Formula, Space group, Case, Theory, Remark, Result, experimental value
tetragonal ordered SnS₀.₅Te₀.₅, "P4/mmm, No. 123", -, r²SCAN, -, density 5.732 g/cc; average nearest-neighbour interatomic distance 3.062 Å; lattice parameter a 4.331 Å; unit cell dimension c 6.132 Å; average distance from the Sn site to its 6 nearest neighbors 3.064 Å, -
tetragonal ordered Hg₀.₅Zn₀.₅Te, "P4̄m2, No. 115", +1.5% equibiaxial strain in (110), Stillinger-Weber (force field), -, minimum optical phonon frequency ω_min at the Γ point (imaginary modes negative) 63.38 1/cm, -
VHfTaSe6, P3m1, -, PBE+D3(BJ), -, formation energy per atom -0.90 eV atom⁻¹, -
La2Rh2Li, P4/mbm, -, GGA-PBEsol, -, density of states within about 0.2 eV of the Fermi energy 0.762 states/eV per atom; arithmetic mean of the Voigt and Reuss shear moduli 15.38 GPa; modulus of elasticity (Hill average) 42.90 GPa; C11 74.87 GPa; C12 57.44 GPa; C13 63.51 GPa, -
tetragonal scandium tantalate (ScTaO₄), "I4₁/a, No. 88", -, GGA-PBE, -, static dielectric constant κ 54.1, -
hexagonal Fe₃Te₃Tl, "P6₃/m, No. 176", [0001] axis strained uniaxially by +2%, GGA-PBEsol, -, mean lateral strain ε_lat -0.578 %, -
orthorhombic Ga₂InN₅Sc₂, "Immm, No. 71", same cell size and shape as Sc₂InAl₂N₅, GGA-PBEsol, -, harmonic average of the effective mass of holes over crystal directions 0.471 m_e, -
Bi₂Te₄Zn, -, "sheet, same cell size and shape as MnBi₂Te₄", HSE, -, VBM depth below vacuum 5.35 eV, -
cubic O₆Pb₂SnTi, "Fm3̄m, No. 225", -, SevenNet-l3i5 (machine-learned potential), without LO-TO splitting, highest phonon wavenumber at q = 0 (without LO–TO splitting) 761 1/cm, -
Al3AsSb2, P3m1, +3% biaxial strain in the (11-20) plane, GGA-PBE, -, relative change in the (112̄0) interplanar spacing -1.571 %, -
cubic lead(II) oxide (PbO), "Fm3̄m, No. 225", -, r²SCAN, "doubtful: the k-points may have missed a band edge, or a crossing of bands", calculated band-gap energy 0.28 eV, "PbO (litharge (α, tetragonal), P4/nmm): band gap 1.9 eV"
hexagonal MoSSe, "P6̄m2, No. 187", +0.8% equibiaxial strain in (0001), PET-MAD-S 1.6+D3(BJ) (machine-learned potential), -, ΔE vs. the undeformed cell 1.681 meV atom⁻¹; mean biaxial stress (tension positive) 1.710 GPa, -